Calculations on F in Cu at 750 K with DFT (r2SCAN) yield a GB segregation free energy of -0.896 eV, a minimum segregation energy of -1.23 eV and a volume misfit of the solute atom of 0.606 Å^3.

With DFT (r2SCAN), we obtain for C49-TiSi2 on InAlAs2(110) an interface energy of 0.550 J/m2.

Calculations on RbLaO2(0001) on top of monoclinic bismuth vanadate (110) with r2SCAN+rVV10 with HSE06 band edges yield a valence-band edge of RbLaO2 above that of BiVO4 of 2.22 eV and a conduction-band edge of RbLaO2 above that of BiVO4 of 3.83 eV.

With r2SCAN+rVV10, we obtain for the lanthanum oxybromide (001)/titanium dioxide (100) [P42/mnm] interface a work of separation W_sep of 0.194 J/m2, a d_min (film–substrate) of 3.13 Å and an interfacial dipole of -0.211 eV.

Calculations on R-3m NaRhO2(0001) on R-3c GaF3(01-12) with r2SCAN+rVV10 yield a work of separation W_sep of 0.862 J/m2, a d_min (film–substrate) of 2.10 Å and an interfacial dipole of -4.23 eV.

Calculations on the indium(001)/InGaN2(010) [wurtzite (10-10)] interface with r2SCAN+rVV10 (remark: this method failed a lab check: work of separation) yield a work of separation W_sep of 1.60 J/m2.

Calculations on the LaZn(111)/calcium fluoride (111) interface, coincidence cell 3 with r2SCAN+rVV10 yield a d_min (film–substrate) of 2.39 Å and an interfacial dipole of 1.19 eV.

With r2SCAN+rVV10, we obtain for the indium phosphide (110)/lithium fluoride (100) interface a work of separation W_sep of 0.205 J/m2, a d_min (film–substrate) of 2.59 Å and an interfacial dipole of 0.956 eV.

With r2SCAN with HSE06 band edges, we obtain for Li on Ge(001) an electron injection barrier of 0.103 eV and a hole injection barrier of 0.549 eV.

Calculations on Ca3GeO(110) on top of strontium zinc oxide (001), coincidence cell 2 with r2SCAN+rVV10 with HSE06 band edges yield a valence-band edge of Ca3GeO above that of SrZnO2 of 3.88 eV and a conduction-band edge of Ca3GeO above that of SrZnO2 of 0.633 eV.

Calculations on the calcium titanate (010)/tungsten trioxide (001) interface with r2SCAN+rVV10 yield a d_min (film–substrate) of 2.51 Å.

Calculations on yttrium orthosilicate (11-1) on top of rhombohedral alumina(0001) with r2SCAN+rVV10 with HSE06 band edges yield a valence-band edge of Y2SiO5 above that of Al2O3 of 0.0190 eV and a conduction-band edge of Y2SiO5 above that of Al2O3 of -1.62 eV.

Calculations on single-layer MoSSe (S side down) on a graphite electrode with r2SCAN+rVV10 with HSE06 band edges (remark: this method failed a lab check: a barrier's change between two contacts, against spectra) yield an electron injection barrier of 0.198 eV and a hole injection barrier of 1.75 eV.

Calculations on I4/mmm TiGa3(001) on Fm-3m YN(100) with r2SCAN+rVV10 yield a d_min (film–substrate) of 1.98 Å and an interfacial dipole of 1.59 eV.

Calculations on Fd-3m Ca2Ta2O7(100) on Cmc21 Ca3Ti2O7(100) with r2SCAN+rVV10 yield a work of separation W_sep of 1.15 J/m2, a d_min (film–substrate) of 1.90 Å and an interfacial dipole of 1.98 eV.

Calculations on the Hf2Ge(101)/gallium phosphide (110) interface with r2SCAN+rVV10 (remark: this method failed a lab check: work of separation) yield a work of separation W_sep of 1.94 J/m2.